First-principles data

PtRh2Te6 in P-31m / r2SCAN+rVV10 / layer strain upon isolation from the bulk: -4.5 % / interlayer spacing in the crystal: 5.32 Å / nearest atom-pair distance across the interlayer gap: 3.45 Å
Ti2Se2S in R-3m, rhombohedral / r2SCAN+rVV10 / layer strain upon isolation from the bulk: 0.0 % / interlayer spacing in the crystal: 8.88 Å / nearest atom-pair distance across the interlayer gap: 3.66 Å
molybdenum sulfide selenide in P-3m1, trigonal / r2SCAN+rVV10 / layer strain upon isolation from the bulk: 0.0 % / interlayer spacing in the crystal: 6.39 Å / nearest atom-pair distance across the interlayer gap: 3.61 Å
Bi2In2Te5 in P-3m1, trigonal / r2SCAN+rVV10 / layer strain upon isolation from the bulk: -0.4 % / interlayer spacing in the crystal: 17.97 Å / nearest atom-pair distance across the interlayer gap: 3.88 Å
ZnGeSe2 in R3m, rhombohedral / r2SCAN+rVV10 / layer strain upon isolation from the bulk: -1.2 % / interlayer spacing in the crystal: 7.09 Å / nearest atom-pair distance across the interlayer gap: 3.26 Å
InSb2Se in R3m / r2SCAN+rVV10 / layer strain upon isolation from the bulk: -1.3 % / interlayer spacing in the crystal: 7.86 Å / nearest atom-pair distance across the interlayer gap: 3.52 Å
Mg2Ga2Se4S in P-3m1, trigonal / r2SCAN+rVV10 / layer strain upon isolation from the bulk: 0.0 % / interlayer spacing in the crystal: 15.87 Å / nearest atom-pair distance across the interlayer gap: 3.96 Å
ZrNbSe4 in P2/m, monoclinic / r2SCAN+rVV10 / layer strain upon isolation from the bulk: 0.0 % / interlayer spacing in the crystal: 6.21 Å / nearest atom-pair distance across the interlayer gap: 3.60 Å